amorphous SiO2 with 4.1 OH/nm², reaction O-H* + Cu(hfac)2 → O-Cu(hfac)* + Hhfac (Cu(hfac)2 = bis(hexafluoroacetylacetonato)copper), 2.90 nm² supercell; r2SCAN+rVV10 (remark: one patch of a glass that a learned potential made; the slab has a lower form); Bader partial charge on the reacting Cu atom in the transition-state structure 1.29 e
bare W(110), tetrakis(dimethylamido)hafnium adsorbed on a full inhibitor layer of 1-octanethiol (bound by OctSH → C8H17S* + ½ H2; 6.1 per nm²), 1.48 nm² cell; rev-vdW-DF2//r2SCAN+rVV10 (remark: not checked against measurements); non-dissociative adsorption energy (negative if bound) -0.43 eV
2×1 reconstruction of the Si0.5Ge0.5 (100) surface terminated with one hydrogen per dimerized atom, (tert-butyl)phosphine adsorbed, 1.22 nm² supercell; rev-vdW-DF2//r2SCAN+rVV10 (remark: not checked against measurements; one random arrangement of the alloy); non-dissociative adsorption energy (negative if bound) -0.35 eV
GaN(0001), with OH on three in four of the top Ga atoms and H2O on the rest, inhibitor layer of butanethiol (bound by BuSH + OH* → C4H9S* + H2O), 1.05 nm² cell; HSE06-D3(BJ)//r2SCAN+rVV10 (remark: r2SCAN+rVV10 missed its lab check on layers' densities and losses; the slab has a lower form; this layer may not form); incremental reaction energy per molecule from 0 to 1 molecules per nm² -0.47 eV
pristine W-terminated WC(0001) surface, tetrakis(dimethylamido)hafnium adsorbed on a full inhibitor layer of aniline (bound by aniline → C6H6N* + ½ H2; 3.4 per nm²), 0.88 nm² supercell; rev-vdW-DF2//r2SCAN+rVV10 (remark: not checked against measurements; crowded by its periodic images; the layer has a lower form); non-dissociative adsorption energy (negative if bound) -0.86 eV
bare Mo(110) slab, reaction MoF6 → MoF5* + F* at a full inhibitor layer of butanal (bound by butanal → C4H7O* + ½ H2; 5.9 per nm²), 1.54 nm² supercell; r2SCAN+rVV10 (remark: not checked against measurements; from a constrained structure, not a true saddle; the inhibitors move aside, over an unknown barrier; the top may be a constrained point on the way into the layer); transition-state energy relative to the separated reactants -0.26 eV; change in transition-state energy due to the inhibitor (inhibited − uninhibited, most favorable site on each) 3.12 eV
uncovered cubic TaN(100) in a distorted form, reaction MoO2Cl2 → MoO2Cl* + Cl* at a full inhibitor layer of aniline (bound by aniline → C6H6N* + ½ H2; 3.9 per nm²), supercell area 1.54 nm², p_gas = 10 Pa; transition-state theory on r2SCAN+rVV10 (remark: not checked against measurements; a surface atom is drawn up, over an unknown barrier; from a constrained structure, not a true saddle; its electronic state is in doubt; the adsorbed precursor is ionized, so this holds only at about one per cell; the ideal slab's distortion is peculiar to this cell; the product can fall back, so it assumes a further step that takes 1 s; the top may be a constrained point on the way into the layer; with estimated vibrations); log₁₀ of the net reaction rate per surface site (s⁻¹) at 250 °C, side reactions ignored -3.3; log₁₀ of the net reaction rate per surface site (s⁻¹) at 400 °C, side reactions ignored -5.3; log₁₀ of the net reaction rate per surface site (s⁻¹) at 550 °C, side reactions ignored -7.0
amorphous Al2O3 with 7.2 OH per nm², reaction WF6 → WF5* + F* at a full inhibitor layer of (dimethylamino)trimethylsilane (bound by SiMe3(NMe2) + H* → SiC3H9* + C2H7N; 2.7 per nm²), 1.11 nm² cell; r2SCAN+rVV10 (remark: one patch of a glass that a learned potential made; the slab has a lower form); Bader partial charge on the reacting O atom in the transition-state structure -1.52 e; Bader partial charge on the reacting Al atom in the transition-state structure 2.61 e; Bader partial charge on the reacting W atom in the transition-state structure 3.44 e; Bader partial charge on the reacting F atom in the transition-state structure -0.77 e
a-Si3N4 slab terminated by NH2 (4.3 nm⁻²) and NH (4.3 nm⁻²), reaction [C6H12BO2]* + Ru(tmm)(CO)3 → [C6H12BO2]Ru(tmm)(CO)2* + CO (Ru(tmm)(CO)3 = tricarbonyl(trimethylenemethane)ruthenium) at a full inhibitor layer of pinacolborane (bound by HBpin + H* → BC6H12O2* + H2; 1.7 per nm²), less one molecule per cell,, supercell area 1.16 nm², p_gas = 10 Pa; transition-state theory on rev-vdW-DF2//r2SCAN+rVV10 (remark: not checked against measurements; its edge-sharing tetrahedra may be unusually reactive; one patch of a glass that a learned potential made; the slab has a lower form; with estimated vibrations); log₁₀ of the net reaction rate per surface site (s⁻¹) at 150 °C, side reactions ignored -17.6; log₁₀ of the net reaction rate per surface site (s⁻¹) at 250 °C, side reactions ignored -14.2; log₁₀ of the net reaction rate per surface site (s⁻¹) at 350 °C, side reactions ignored -11.9
bare Cu(111) slab, reaction AlCl3 → AlCl2* + Cl* at a full inhibitor layer of aniline (bound by aniline → C6H6N* + ½ H2; 5.4 per nm²), 1.48 nm² supercell; optB88-vdW//r2SCAN+rVV10 (remark: not checked against measurements; an inhibitor lifts off the surface, over an unknown barrier; includes a rearrangement of the surface; the top may be a constrained point on the way into the layer); transition-state energy relative to the separated reactants -0.18 eV; change in transition-state energy due to the inhibitor (inhibited − uninhibited, most favorable site on each) 0.85 eV
clean TiN(100), reaction [C3H3N2]* + Ru(tmm)(CO)3 → [C3H3N2]Ru(tmm)(CO)2* + CO (Ru(tmm)(CO)3 = tricarbonyl(trimethylenemethane)ruthenium) at a full inhibitor layer of imidazole (bound by imidazole → C3H3N2* + ½ H2; 3.9 per nm²), less one molecule per cell,, supercell area 1.78 nm², p_gas = 10 Pa; transition-state theory on optB88-vdW//r2SCAN+rVV10 (remark: not checked against measurements; an unconfirmed saddle; with estimated vibrations); Arrhenius Ea of the reaction from the adsorbed state at 250 °C 1.31 eV; log10 of the forward rate constant from the adsorbed state (s⁻¹) at 250 °C 0.4; log kb (base 10, backward reaction, s⁻¹) at 250 °C 7.6; log10 of the reactive uptake coefficient at 250 °C -5.3
amorphous MoO3 slab with a surface OH density of 4.1 per nm², modeling the native oxide on molybdenum, reaction C4H9S* + H2 → BuSH + H* at a full inhibitor layer of butanethiol (bound by BuSH + OH* → C4H9S* + H2O; 4.1 per nm²), supercell area 1.46 nm², p_gas = 10 Pa; transition-state theory on optB88-vdW//r2SCAN+rVV10 (remark: r2SCAN+rVV10 missed its lab check on layers' densities and losses; a lower path may exist; one patch of a glass that a learned potential made); Arrhenius Ea of the reaction from the adsorbed state at 250 °C 1.40 eV; log10 of the forward rate constant from the adsorbed state (s⁻¹) at 250 °C -3.1; log kb (base 10, backward reaction, s⁻¹) at 250 °C 10.7; log10 of the reactive uptake coefficient at 250 °C -15.7